Computed values

Formula	Space group	experiment	Method	Result
Sr2YMoO6 double perovskite	-	-	r2SCAN+U	magnetic polarization J 0.084 T
Y2CrNiSi2C	#8	-	r²SCAN	magnetic polarization J 0.15 T; Fermi-level spin polarization -1 %
Mo6Fe3PtN2	#4	-	r²SCAN	magnetic polarization J 0.60 T; Fermi-level spin polarization -40 %
Ti2Ni5Ir	#55	-	r²SCAN	magnetic polarization J 0.051 T; Fermi-level spin polarization -36 %
K3Y2NpTe6	C2/m	-	r2SCAN+rVV10	magnetic polarization J 0.11 T
C12H8CuN4O2	#2	-	r2SCAN+rVV10	magnetic polarization J 0.043 T
Yb2MnH6	Fm-3m	-	r²SCAN	magnetic polarization J 0.14 T; Fermi-level spin polarization -100 %
ScNi9Al2	#123	-	r²SCAN	magnetic polarization J 0.20 T; Fermi-level spin polarization -69 %
Ti4Mn3Al	P4/mmm	-	r²SCAN	magnetic polarization J 0.16 T; Fermi-level spin polarization -49 %
Y8Cu7MgO20	#1	-	r2SCAN+U	magnetic polarization J 0.025 T
MnNi9Al2	P4/mmm	-	r²SCAN	magnetic polarization J 0.64 T; Fermi-level spin polarization -33 %
Li7PtO6	R3	-	r²SCAN	magnetic polarization J 0.093 T; Fermi-level spin polarization -97 %
SrCa8Mg4	#139	-	r²SCAN	magnetic polarization J 0.012 T; Fermi-level spin polarization 2 %
K3BaI4	#194	-	r2SCAN+rVV10	magnetic polarization J 0.034 T
TlCr3Se5	#12	-	r²SCAN	magnetic polarization J 0.17 T
TaMn2Al5	#139	-	r²SCAN	magnetic polarization J 0.51 T; Fermi-level spin polarization -19 %
MnMo6Te6	#12	-	r2SCAN+rVV10	magnetic polarization J 0.17 T; Fermi-level spin polarization -54 %
Ca3V2O3S4	#173	-	r²SCAN	magnetic polarization J 0.11 T
Ni2Pd	#227	-	r²SCAN	magnetic polarization J 0.51 T; Fermi-level spin polarization -82 %
NiRh4Pt3	I4/mmm	-	r²SCAN	magnetic polarization J 0.41 T; Fermi-level spin polarization -9 %
Ca2Co3O8	#186	-	r2SCAN+U	magnetic polarization J 0.23 T
SrCa2CuF8	#2	-	r²SCAN	magnetic polarization J 0.070 T
Fe3Al (triiron aluminide)	#139	Fe3Al (phase not stated): saturation magnetisation 1.4 T (13 wt% Al)	r²SCAN	magnetic polarization J 1.78 T; Fermi-level spin polarization -28 %
Fe5B2	#65	-	r²SCAN	magnetic polarization J 2.09 T; Fermi-level spin polarization 9 %